{"formula": "W (tungsten)", "sg": "Im-3m, no. 229", "case": "under biaxial strain of -1% in the (111) plane", "xc": "DFT (PBEsol)", "ρλ perpendicular to the c-axis [10⁻¹⁶ Ω m²]": 7.594, "bulk resistivity × MFP, c direction [10⁻¹⁶ Ω m²]": 7.638, "ΔE vs. the undeformed cell [meV/atom]": 5.490, "⟨σ_∥⟩ (tension positive) [GPa]": -5.577}
{"formula": "Al", "sg": "Fm-3m", "case": "+1% uniaxial strain along [001]", "xc": "vdW-DF", "ρλ perpendicular to the c-axis [10⁻¹⁶ Ω m²]": 5.053, "bulk resistivity × MFP, c direction [10⁻¹⁶ Ω m²]": 5.037, "ΔE vs. the undeformed cell [meV/atom]": 0.715, "σ_uniaxial (tensile > 0) [GPa]": 1.036}
{"formula": "rock-salt LaS", "sg": "Fm-3m", "case": "+2% biaxial strain in the (001) plane", "xc": "rev-vdW-DF2", "ρλ perpendicular to the c-axis [10⁻¹⁶ Ω m²]": 11.92, "bulk resistivity × MFP, c direction [10⁻¹⁶ Ω m²]": 10.81, "ΔE vs. the undeformed cell [meV/atom]": 13.12, "⟨σ_∥⟩ (tension positive) [GPa]": 4.042}
{"formula": "hexagonal close-packed technetium", "xc": "DFT (PBEsol)", "ρλ perpendicular to the c-axis [10⁻¹⁶ Ω m²]": 5.513, "bulk resistivity × MFP, c direction [10⁻¹⁶ Ω m²]": 3.797}
{"formula": "β′-AuZn", "case": "+0.5% uniaxial deformation along [111]", "xc": "DFT (PBEsol)", "ρλ perpendicular to the c-axis [10⁻¹⁶ Ω m²]": 8.156, "bulk resistivity × MFP, c direction [10⁻¹⁶ Ω m²]": 8.025, "ΔE vs. the undeformed cell [meV/atom]": 0.211, "σ_uniaxial (tensile > 0) [GPa]": 0.845}
{"formula": "α-zirconium", "xc": "DFT (PBEsol)", "ρλ perpendicular to the c-axis [10⁻¹⁶ Ω m²]": 14.84, "bulk resistivity × MFP, c direction [10⁻¹⁶ Ω m²]": 9.336}
{"formula": "MoNbTa", "sg": "P3m1, no. 156", "xc": "DFT (r2SCAN)", "ρλ perpendicular to the c-axis [10⁻¹⁶ Ω m²]": 6.045, "bulk resistivity × MFP, c direction [10⁻¹⁶ Ω m²]": 6.472, "ν_H": 0.371, "speed of sound (longitudinal, polycrystalline) [km s⁻¹]": 4.911, "transverse wave speed c_T in a polycrystalline solid [km s⁻¹]": 2.223, "θ_D^el [K]": 289.4}
{"formula": "hcp yttrium", "case": "under biaxial strain of +1% in the (0001) plane", "xc": "DFT (PBEsol)", "ρλ perpendicular to the c-axis [10⁻¹⁶ Ω m²]": 14.60, "bulk resistivity × MFP, c direction [10⁻¹⁶ Ω m²]": 6.211, "ΔE vs. the undeformed cell [meV/atom]": 1.604, "⟨σ_∥⟩ (tension positive) [GPa]": 0.843}
{"formula": "B2 cobalt aluminide", "case": "under biaxial strain of +0.8% in the (001) plane", "xc": "DFT (PBE)", "ρλ perpendicular to the c-axis [10⁻¹⁶ Ω m²]": 16.73, "bulk resistivity × MFP, c direction [10⁻¹⁶ Ω m²]": 18.75, "ΔE vs. the undeformed cell [meV/atom]": 1.401, "⟨σ_∥⟩ (tension positive) [GPa]": 2.408}
{"formula": "Cu3Pt", "sg": "Pm-3m, no. 221", "case": "-1.2% uniaxial deformation along [001]", "xc": "DFT (PBEsol)", "ρλ perpendicular to the c-axis [10⁻¹⁶ Ω m²]": 8.705, "bulk resistivity × MFP, c direction [10⁻¹⁶ Ω m²]": 8.276, "ΔE vs. the undeformed cell [meV/atom]": 0.492, "σ_uniaxial (tensile > 0) [GPa]": -1.070}
{"formula": "CuIr", "sg": "P-3m1", "xc": "DFT (r2SCAN)", "ρλ perpendicular to the c-axis [10⁻¹⁶ Ω m²]": 6.257, "bulk resistivity × MFP, c direction [10⁻¹⁶ Ω m²]": 7.901}
{"formula": "face-centered cubic silver", "case": "under biaxial strain of -1.5% in the (001) plane", "xc": "DFT (PBEsol)", "ρλ perpendicular to the c-axis [10⁻¹⁶ Ω m²]": 8.364, "bulk resistivity × MFP, c direction [10⁻¹⁶ Ω m²]": 8.294}